First-principles data

Crystal, Space group, System, Functional, Ar Bader charge [e], Ar Bader volume [Å3]
AuAl₂, "Fm3̄m, #225", "V_Al–Ar complex, Ar adjacent to 4 Au and 6 Al", r²SCAN, -0.10, 18.8